DFT results

4H-SiC, complex of phosphorus at the carbon position and vanadium at the silicon position, 4H polytype, charge +1, spin 1/2, on the quasi-cubic site of C and the quasi-cubic site of Si, about Cs symmetry, nucleus: V with 4 C at 1.89 to 2.40 Å, 1 P at 2.31 Å and 1 Si at 2.63 Å, part of the defect and with the most spin
functional: DD-PBE0 on HSE06 geometries
∫(ρ↑ − ρ↓) dV over the atom's Voronoi cell: 0.928 electrons

Al(CH3)2* on Al/Ir-terminated IrAl(110) with Ir* preadsorbed at 15.6 nm⁻², A = 1.02 nm²
functional: rev-vdW-DF2
remark: an adsorbed state may be short-lived
shortest Al–Ir bond length between adsorbate and surface: 2.45 angstrom
shortest C–Ir bond length between adsorbate and surface: 2.18 angstrom
maximum Al-C bond length within the adsorbate: 2.31 angstrom
maximum C-H bond length within the adsorbate: 1.11 angstrom

near-interface Si dangling bond (three O neighbours) with an extra F, SiO2 on Si(110) model 2, distance from interface 1 into the amorphous SiO2: 3.5 Å
functional: hybrid DFT (HSE06)
remark: one site in one model; the site was built around H, so may be tight; a lower structure may be missing; not checked against measurements
binding energy of F referenced to interstitial F (2.4 Å into the amorphous SiO2), Fermi energy at the VBM of Si, positive = bound: 3.84 eV
E_bind(F) referenced to F interstitial 2.4 Å deep in a-SiO2, E_F = (E_V + E_C)/2 of Si, positive for binding: 3.84 eV
binding energy of F referenced to interstitial F (2.4 Å into the amorphous SiO2), Fermi energy at the CBM of Si, positive = bound: 3.41 eV

non-crystalline In-Ga oxide of metal composition In:Ga = 2:1, O atom (bonded to 3 In and 1 Ga at 1.87 to 2.31 Å), no defects, quench #3
functional: LAK on r2SCAN geometries
remark: such values missed their lab check; a learned potential made the glass; the sign means little, as η is near 1
¹⁷O quadrupole coupling constant (C_Q): 2.72 MHz

wurtzite AlN co-doped with Ca (16.7% of cation sites) and Ti (16.7% of cation sites), (0001) epitaxial film, biaxial strain of +3%, alloy modelled by one Al32Ca8Ti8N48 SQS, spatially uniform P reversal passing through hexagonal BN-like layers
functional: r2SCAN+rVV10
remark: this method missed its lab check; real films switch at far lower fields
ideal coercive field from the steepest point of the switching energy profile, forward: 18.3 MV/cm
backward-switching intrinsic E_c, from the steepest gradient of the energy–polarization path: 16.7 MV/cm

SiO2/strained-Si0.75Ge0.25(110) (in-plane lattice constant of Si), Si dangling bond (backed by two O and one Si) with B in place of the Si (charge 0; 1.1 Å into the amorphous SiO2 from the interface; nearest its centre are B at 0.0 Å, O at 1.4 Å and O at 1.4 Å) in a stack
functional: PBEsol on HSE06 geometries
remark: atoms' shifts narrowly missed their lab check; one small model of the interface
mean defect-induced chemical shift of the silicon 2p binding energy (initial state, 2 atoms at 3.6 Å from the defect centre): -0.01 eV
O 1s ΔBE due to the defect (initial state, single atom, r = 3.6 Å from the defect centre): 0.03 eV
O 1s ΔBE due to the defect (initial state, single atom, r = 3.7 Å from the defect centre): 0.02 eV
Ge 2p ΔBE due to the defect (initial state, single atom, r = 3.8 Å from the defect centre): -0.02 eV
O 1s ΔBE due to the defect (initial state, single atom, r = 3.9 Å from the defect centre): -0.01 eV
change in O 1s binding energy on introducing the defect (initial-state model, single atom, lower in value of 2 kinds of site 4.0 Å from the defect centre): 0.09 eV

pristine GaN(10-10), C atom (in C4H10AlO; bonded to 3 H and C; one of 2 alike) of reacted AlMe2(OiPr) (split into C4H10AlO (on Ga and N) and CH3 (on Ga)), adsorbate coverage of 1.01 per nm²
functional: r2SCAN ΔSCF on r2SCAN+rVV10 geometries
remark: not checked against measurements; other products may be lower
C 1s BE shift from gas-phase Al(CH3)2(OiPr) (reference atom: C bonded to 3 H and C): -0.57 eV
initial-state part of the C 1s shift (relative to C bonded to 3 H and C in gaseous AlMe2(OiPr)): 0.67 eV
ΔE_FS, final-state contribution to the C 1s BE shift relative to C bonded to 3 H and C in gaseous DMAI: -1.24 eV

an adatom of Cr on free-standing monolayer 1T-HfS2
functional: r2SCAN+rVV10
remark: such values missed their lab check
(+2/+1) charge transition level above the VBM: 0.13 eV
(+2/+1) charge transition level below the CBM: 1.49 eV
(+2/+1) charge transition level relative to the vacuum level: -6.58 eV
(+1/0) charge transition level above the VBM: 1.34 eV
donor ionization energy (+1/0): 0.29 eV
(+1/0) charge transition level relative to the vacuum level: -5.37 eV

CH3CH2C–H bond-breaking step CH3CH2CH* → CH3CH2C* + H* on Al-terminated D023-ZrAl3(110)
functional: rev-vdW-DF2
remark: not checked against measurements
ΔE of reaction with adsorbates at infinite separation: 0.56 eV

amorphous mixed oxide of indium, gallium and zinc in the atomic proportions 1:4:1, O atom (bonded to 2 Ga and 1 Zn; 2.72 Å from the defect) at an O vacancy holding two H (charge +2; as one H on metal and a hydroxyl; the missing O was bonded to 3 Ga; nearest metals Ga at 1.5 Å, Zn at 2.9 Å, Ga at 3.0 Å, Ga at 3.0 Å and Ga at 3.0 Å)
functional: DFT (r2SCAN)
remark: such values missed their lab check; a learned potential made the glass; includes a lasting rearrangement of the glass
¹⁷O quadrupole coupling constant (C_Q): 4.71 MHz
quadrupole asymmetry parameter η: 0.62

surface reaction N2H4(ads) → 2 NH2(ads) on Ir(111) with CO preadsorbed at a coverage of 7.8 nm⁻², A = 1.03 nm²
functional: optB88-vdW//rev-vdW-DF2
remark: not checked against measurements; the layer rearranges into a higher form than its reference, and a lower one may exist
ΔE of reaction with adsorbates at infinite separation: -0.78 eV

monoclinic Ga2O3, Ca(Ga)-Ti(Ga), charge +1, spin 1/2, on the Ga site with 6 O at a mean 2.00 Å and the Ga site with 6 O at a mean 2.00 Å, about C1 symmetry, nucleus: Ca with 6 O at 2.14 to 2.30 Å, part of the defect, 2.3 Å from the atom with the most spin
functional: DD-PBE0 on HSE06 geometries
∫(ρ↑ − ρ↓) dV over the atom's Voronoi cell: -0.001 electrons